Calculations on Ag_i in ordered Mg0.125Zn0.875Se (F-43m) (ordered alloy) with DD-RSH-CAM yield a nearest-neighbour Ag–Zn distance, charge state +1 of 2.66 Å.